Within DFT (r2SCAN), a (01-15) slab of ThSc2 (space group R-3m, rhombohedral) is found to have a work function of 3.4 eV.
Within DFT (r2SCAN), the (110) surface of Mg3Ag7Hg2 (space group P4/mmm) is found to have a work function of 4.2 eV.
A (310) slab of Ti4Ni4Ge7 (space group I4/mmm, tetragonal) (ISPIN = 1) was studied in DFT (r2SCAN), where its work function equals 4.5 eV.
Within DFT (r2SCAN), a (11-22) slab of Th2TcAl3 (space group P63/mmc, hexagonal) is found to have a work function of 3.6 eV.